Simulation summary

Ti4ZnAlN2 (P-6m2, no. 187)
functional: PET-OMat-S (machine-learned potential)
bulk modulus: 133 GPa